{"compound": "wurtzite aluminum nitride", "space_group": "P6_3mc, #186", "system": "(Ti_Al–Li_Al) defect complex, charge state -1", "method": "DFT (r2SCAN)", "Bader charge of N (one atom 1.3 Å from the defect's centre) [e]": -1.97, "Bader charge of N (one atom 2.0 Å from the defect's centre) [e]": -2.35, "Bader charge of N (mean over 2 atoms 2.6 Å from the defect's centre) [e]": -2.16, "Bader charge of Al (mean over 2 atoms 2.7 Å from the defect's centre) [e]": 2.40, "Bader charge of N (mean over 2 atoms 3.1 Å from the defect's centre) [e]": -2.35, "Bader charge of N (one atom 3.3 Å from the defect's centre) [e]": -2.18}
{"compound": "the gas-phase protolysis In(CH3)3 + CH3CH(CH3)OH → In(CH3CH(CH3)O)(CH3)2 + CH4", "method": "r2SCAN-D4//ωB97X-D3(BJ)", "remark": "the same calculation in ωB97M-V missed its lab check on activation energies", "activation enthalpy at 298 K (from separated reactants, singlet path) [kJ/mol]": 9.6}
{"compound": "amorphous indium zinc oxide with an atomic In:Zn ratio of 1:5", "system": "O atom (bonded to 4 Zn; 3.04 Å from the defect) at interstitial H (charge -1; as H on metal; nearest metals Zn at 1.7 Å, In at 1.9 Å, Zn at 2.7 Å, Zn at 2.8 Å and Zn at 3.0 Å)", "method": "HSE06 on r2SCAN geometries", "remark": "such values missed their lab check; a learned potential made the glass; usually not the lowest form at this charge; includes a lasting rearrangement of the glass", "quadrupole coupling C_Q of ¹⁷O [MHz]": 2.44}
{"compound": "fragmentation of surface-bound Si3H8 into SiH3SiH2 and SiH3 adsorbates on Si-terminated NbSi2(10-12) after preadsorption of 9.1 × 10¹⁴ Cl atoms/cm²", "system": "cell cross-section 1.53 nm^2", "method": "r2SCAN+rVV10//rev-vdW-DF2", "remark": "the same calculation in rev-vdW-DF2 missed its lab check on clean surfaces' barriers; the surface itself rearranges; an adsorbed state may be short-lived; it may split as it lands; the layer has a lower arrangement that the search missed; the layer rearranges into a higher form than its reference, and a lower one may exist; the search may have missed a lower arrangement of the layer; may include a further rebuilding of the surface; getting through the layer probably has a higher barrier; only an estimate, as no saddle converged", "activation barrier from the adsorbed reactant [eV]": 1.70}
{"compound": "amorphous In-Ga-Zn-O (In:Ga:Zn = 3:1:1)", "system": "Ga atom (with a share of the trapped electrons; neighbours O at 1.89, 1.91 and 1.93 Å; nearest metal Zn at 2.43 Å; 4.11 Å from the defect) at interstitial H (charge -1; as a hydroxyl; nearest metals In at 2.6 Å, Zn at 2.8 Å, In at 2.8 Å, In at 2.9 Å and In at 3.0 Å)", "method": "LAK ΔSCF on r2SCAN geometries", "remark": "not checked against measurements; a learned potential made the glass; it may ionize in a larger cell; metals trap two of the electrons, and in HSE06 such forms are almost never as stable as charge +1; includes a lasting rearrangement of the glass; without the cell's charged background, about 0.2 eV higher per unit of positive charge", "core-level Ga 2p binding-energy shift (relative to its element's mean in the defect-free film) [eV]": -0.74}
{"compound": "4H-silicon carbide", "system": "(Be_Si–Al_Si) defect complex, 4H polytype, charge 0, spin 1/2, on the hexagonal site of Si and the quasi-cubic site of Si, about Cs symmetry, nucleus: C with 1 Be at 1.74 Å, 2 Si at 1.85 Å and 1 Al at 2.08 Å, 3.05 Å from the atom with the most spin", "method": "hybrid DFT (HSE06)", "remark": "the ground state is unsure; may be spin-contaminated; rough, as it's sensitive to the k-mesh", "principal ¹³C hyperfine value (smallest in size) [MHz]": 18.0, "principal ¹³C hyperfine value (middle in size) [MHz]": 19.8, "principal ¹³C hyperfine value (largest in size) [MHz]": -55.6, "core-polarization part of the isotropic ¹³C hyperfine coupling [MHz]": 22.0}
{"compound": "interstitial O atom at the Σ9 (221)[1-10] symmetric tilt boundary of CsCl-structured NiAl", "system": "solute concentration at the boundary of 1 atom/0.74 nm²", "method": "RPBE", "remark": "not checked against measurements; the cut leaves faces that lie above the crystal's plain ones", "Rice-Wang change in the work of separation per solute atom (negative if embrittling) (solute at its most stable site on either fracture surface) [eV]": -1.16}
{"compound": "β-Si3N4(0001) with 6.0 OH and 6.0 NH per nm²", "system": "gain peak (mostly the antisymmetric C-H stretch of CH3 bonded to N) in the infrared difference spectrum (after less before, reacting groups only, field normal to the surface, 20 cm-1 line width) of the step O-H* + Hf(NMe2)4 → O-Hf(NMe2)3* + HNMe2, 1.5 nm² cell", "method": "r2SCAN+rVV10", "remark": "not checked against measurements; the product may have lower forms", "infrared intensity gained (per cell, as that of one line of the same height) [km/mol]": 110}
{"compound": "Er-doped rutile TiO2 with 1 Er replacing Ti and 1 interstitial H per 16 formula units", "system": "energetically most favorable arrangement found, no external stress, P1 space group, axes of the rutile parent cell with a ≤ b, single-domain fixed-cell response at 0 K", "method": "r2SCAN+rVV10 with PBEsol's Born charges and ε∞", "remark": "this method missed its lab check; the rutile cell can't hold a distortion that may lower it; the cell is polar, so this may be a frozen ferroelectric's response; undoped rutile TiO2 comes out much too soft", "mean static permittivity": 230, "static permittivity along a": 177, "static permittivity along b": 213, "static permittivity along c": 301}
{"compound": "amorphous gallium zinc oxide with an atomic Ga:Zn ratio of 5:1", "system": "Ga atom (neighbours O at 1.83, 1.84 and 1.93 Å; H at 1.55 Å; nearest metal Zn at 2.97 Å; 1.55 Å from the defect) at an O vacancy holding one H (charge -1; as H on metal; the missing O was bonded to 3 Ga; nearest metals Ga at 1.6 Å, Ga at 2.1 Å, Ga at 2.2 Å, Zn at 3.2 Å and Ga at 3.6 Å)", "method": "HSE06 ΔSCF on r2SCAN geometries", "remark": "not checked against measurements; a learned potential made the glass; metals trap two of the electrons; without the cell's charged background, about 0.2 eV higher per unit of positive charge", "core-level Ga 2p binding-energy shift (relative to its element's mean in the defect-free film) [eV]": -0.50}
{"compound": "RuOF4 on Ru(0001) with 7.9 preadsorbed NH per nm²", "system": "cell cross-section 1.02 nm^2", "method": "rev-vdW-DF2", "remark": "the layer rearranges into a higher form than its reference, and a lower one may exist", "shortest bond from adsorbate Ru to surface Ru [Å]": 2.52, "shortest bond from adsorbate F to surface Ru [Å]": 2.16, "shortest bond from adsorbate O to surface Ru [Å]": 2.02, "longest Ru-F bond length within the adsorbate [Å]": 2.06, "Ru-O bond length within the adsorbate [Å]": 1.96}
{"compound": "Si(111) slab with Br surface coverage of 5.2 atoms per square nanometre, built from the bare (2×2) surface with adatoms and rest atoms", "system": "removal of one surface atom as SiBr(g), 1.53 nm^2 surface supercell", "method": "RPBE//r2SCAN+rVV10", "remark": "not checked against measurements; a rebuilt layer, which a real surface needn't reach; an upper bound", "removal energy (at the easiest site found, with any ligands taken from the surface) [eV]": 2.75}
{"compound": "GeSe2 with an amorphous structure", "system": "one H2O molecule, at one cell's bottleneck, in a ring of 10 Ge and 10 Se atoms, centred 2.46 Å from the nearest atom of the undisturbed glass, closest contact H to Se 2.33 Å", "method": "r2SCAN+rVV10", "remark": "a learned potential made the glass; one of the path's saddles is unconfirmed, so the barrier may be too low", "length of the hop over the barrier [Å]": 3.2, "largest net move of an atom of the glass in the hop over the barrier [Å]": 0.4, "barrier of that single hop from its shallower side (at coarser settings) [eV]": 0.06, "barrier of that single hop from its deeper side (at coarser settings) [eV]": 0.43}
{"compound": "gas-phase ion-pair formation e⁻ + SbMe2(NHtBu) → SbMe(NHtBu)⁺ + CH3⁻ + e⁻", "method": "CCSD(T)//ωB97X-D3(BJ)", "remark": "not checked against measurements", "thermochemical threshold energy at 0 K [eV]": 8.69}
{"compound": "amorphous indium zinc oxide with an atomic In:Zn ratio of 2:1", "system": "O atom (bonded to 3 In; 2.69 Å from the defect) at an O vacancy (charge +2; the missing O was bonded to 2 In and 2 Zn; nearest metals Zn at 2.1 Å, In at 2.4 Å, Zn at 2.5 Å, In at 2.7 Å and In at 3.2 Å)", "method": "DFT (r2SCAN)", "remark": "such values missed their lab check; a learned potential made the glass", "quadrupole coupling C_Q of ¹⁷O [MHz]": 5.17, "field-gradient asymmetry η": 0.40}
{"compound": "amorphous In-Ga-Zn-O (In:Ga:Zn = 1:4:1)", "system": "O atom (bonded to 3 Ga and 1 Zn; to 2 Ga and 1 Zn without the defect; 3.34 Å from the defect) at interstitial H (charge -1; as a hydroxyl; nearest metals Ga at 2.5 Å, Zn at 2.5 Å, Ga at 2.5 Å, Ga at 2.5 Å and Ga at 2.7 Å)", "method": "DFT (r2SCAN)", "remark": "such values missed their lab check; a learned potential made the glass; metals trap two of the electrons, and in HSE06 such forms are almost never as stable as charge +1; includes a lasting rearrangement of the glass", "quadrupole coupling C_Q of ¹⁷O [MHz]": -1.94, "field-gradient asymmetry η": 0.07}
{"compound": "gas-phase reaction WOCl4(pyridine) + e⁻ → WCl4(pyridine)⁺ + O⁻ + e⁻", "system": "py: pyridine", "method": "PBE0-D3(BJ)//ωB97X-D3(BJ)", "remark": "not checked against measurements", "thermochemical threshold energy at 0 K [eV]": 11.49}
{"compound": "aqueous conversion of [Bi(C6H5O2)(H2O)7]²⁺ (dodecahedral, singlet, ligand bound by 1 phenolic O, protonated at phenolic O) to [Bi(C6H5O2)(H2O)5]²⁺ (capped trigonal prismatic, singlet, ligand bound by 1 phenolic O and 1 phenolic OH, protonated at coordinated phenolic O)", "system": "balanced by liquid water; ligand, in any protonation state: catecholate", "method": "ωB97M-V/SMD//B3LYP-D4 with 12 explicit outer waters and a learned potential's vibrations", "remark": "not checked against measurements; unsure by about 10 kJ/mol", "standard Gibbs energy change at 25 °C [kJ/mol]": 12.0}
{"compound": "cyclopentadienyltris(dimethylamino)zirconium adsorbed on the pristine Al(111) surface", "system": "molecular adsorption, coverage 0.91 nm⁻²", "method": "vdW-DF2", "remark": "the same calculation in r2SCAN+rVV10 missed its lab check; the slab relaxes otherwise than in r2SCAN+rVV10; partly dissociated, with a bond stretched by over 18%", "adsorption energy (negative if bound) [eV]": -0.67}
{"compound": "(101) surface of α-cristobalite SiO2 with a single-silanol density of 4.9 nm⁻²", "system": "O atom (in C8H24N4O3Ta; bonded to 2 O) of the adsorbed product of the step O-Ta(NMe2)4* + O3 → O-Ta(NMe2)3(NMeCH2-OOOH)* (earlier: Ta(NMe2)5 binds at O-H and loses NMe2 as HNMe2), adsorbed at a surface density of 0.61 × 10¹⁴ per cm²", "method": "r2SCAN on r2SCAN+rVV10 geometries", "remark": "the product may have lower forms", "Bader charge of O (ground state) [e]": -0.06}
{"compound": "ligand-loss step Ru(cyclo[CH2CHCHCHCHCH])(ad) → cyclo[CH2CHCHCHCHCH](ad) + Ru(ad) on the Al/Ru-terminated (110) facet of RuAl", "method": "harmonic transition-state theory on rev-vdW-DF2", "remark": "this method missed its lab check on barriers; DFT didn't follow the whole path; further bonds break past the saddle", "log10 of the backward rate constant in s⁻¹ (300 °C, per site at unit coverages)": 6.2}
{"compound": "Si2CN4", "space_group": "Aea2", "system": "interstitial W", "method": "hybrid DFT (HSE06)", "remark": "a lower state may be missing; the carriers may be the host's own; a charge may not be stable; this method missed its lab check", "highest stable charge [e]": 3, "lowest stable charge [e]": -3}
{"compound": "ordered In0.25Al0.75As", "space_group": "P-43m, #215", "system": "Co_i, chemically ordered alloy", "method": "r2SCAN with HSE06 band edges", "remark": "a lower state may be missing; such peaks were too low in GaN", "emission peak if radiative (hole capture at charge 0) [eV]": 1.17}
{"compound": "α-aluminum oxide", "system": "Ge_Al, μ_tot(q = 0) = 1 μB, μ_tot(q = -1) = 0 μB", "method": "HISS + one-dimensional multiphonon theory with HSE06 coupling", "remark": "one charge is never the lowest (negative U); such values missed their lab check badly, and real capture can be far faster", "direct multiphonon capture cross-section at 300 K (electron capture at charge 0) [cm²]": 5.1e-17}
{"compound": "B1 magnesium oxide", "system": "Hf_Mg, q = +1, S = 1/2, n_def = 1 × 10²⁰ cm⁻³, no scattering by free electrons or holes", "method": "PBEsol (partly with r2SCAN force constants) + T-matrix and Boltzmann transport", "remark": "the same calculation in r2SCAN missed its lab check on dopants that give free carriers; the defect's scattering is probably a little low; leaves out scattering by the defect's spin or reorientation; the force constants are rough; sensitive to a small gap between the defect's levels", "reduction of the lattice thermal conductivity at 300 K [%]": 42, "added thermal resistivity at 300 K [m K/kW]": 13}
{"compound": "titanium (Ti)", "space_group": "P6_3/mmc, #194", "system": "bound vacancy–chlorine pair, equilibrated vacancies, P_Cl2 = 1 bar, provided no compound phase forms", "method": "PBEsol on rescaled r2SCAN geometries", "remark": "not checked against measurements", "log10 of the solubility in Cl atoms per host atom (100 °C)": -9.7, "log10 of the solubility in Cl atoms per host atom (400 °C)": -7.1, "log10 of the solubility in Cl atoms per host atom (800 °C)": -5.8}
{"compound": "Al(N(CH3)2)2Br on Al-terminated D0_23 ZrAl3(110)", "method": "detailed balance with unit sticking on RPBE//rev-vdW-DF2", "remark": "the same calculation in rev-vdW-DF2 missed its lab check on binding energies", "log10 of the desorption rate constant in s⁻¹ (200 °C)": 4.7, "log10 of the desorption rate constant in s⁻¹ (300 °C)": 7.4, "log10 of the desorption rate constant in s⁻¹ (400 °C)": 9.2}
{"compound": "gas-phase ion-pair formation e⁻ + Hf(SiH3)(NMe2)3 → Hf(NMe2)3⁺ + SiH3⁻ + e⁻", "method": "PBE0-D3(BJ)//ωB97X-D3(BJ)", "remark": "not checked against measurements", "thermochemical threshold energy at 0 K [eV]": 6.99}
{"compound": "rutile tin dioxide", "system": "C_O, μ_tot(q = +6) = 0 μB, μ_tot(q = +5) = 1 μB", "method": "DD-r2SCAN", "remark": "it has rearranged away from the named sites; the same atoms are lower as another defect; one charge is never the lowest (negative U); an unsure charge correction; from an extrapolated curve; such barriers missed their lab check, and real ones can be far lower", "classical capture barrier from the configuration-coordinate curves (electron capture at charge +6) [eV]": 0.51, "Marcus capture barrier (electron capture at charge +6) [eV]": 0.36, "Marcus capture barrier (hole capture at charge +5) [eV]": 0.28}
{"compound": "SiHCl3 adsorbed on Ni-terminated δ-Ni2Si(100) (axes b < a < c) precovered with 2.9 CH2CHCH2 per nm²", "system": "1.05 nm² cell", "method": "RPBE//rev-vdW-DF2", "remark": "the same calculation in rev-vdW-DF2 missed its lab check on clean surfaces; the layer rearranges into a higher form than its reference, and a lower one may exist; a pose with a barely broken bond is lower; an adsorbed state may be short-lived; it may split as it lands", "change in adsorption energy from the clean surface (positive if weaker) [eV]": 1.46}
{"compound": "hafnium (Hf)", "space_group": "P6_3/mmc, #194", "system": "bound vacancy–fluorine pair, equilibrated vacancies, P_F2 = 1 bar, provided no compound phase forms", "method": "r2SCAN+rVV10 on rescaled r2SCAN geometries", "remark": "not checked against measurements; beyond the dilute limit, so only a formal value", "log10 of the solubility in F atoms per host atom (100 °C)": 24.5, "log10 of the solubility in F atoms per host atom (400 °C)": 12.2, "log10 of the solubility in F atoms per host atom (800 °C)": 6.5}
{"compound": "gas-phase ligand-exchange reaction NbHCl4 + BH3 → NbH2Cl3 + BH2Cl", "method": "collision-limit rate theory on ωB97M-V//ωB97X-D3(BJ)", "remark": "not checked against measurements; no saddle was found, and the real rate may be far lower", "log10 of an upper bound on the reaction probability per collision (100 °C, high-pressure limit)": -2.0, "log10 of an upper bound on the reaction probability per collision (200 °C, high-pressure limit)": -1.4, "log10 of an upper bound on the reaction probability per collision (300 °C, high-pressure limit)": -0.9, "log10 of an upper bound on the reaction probability per collision (400 °C, high-pressure limit)": -0.7}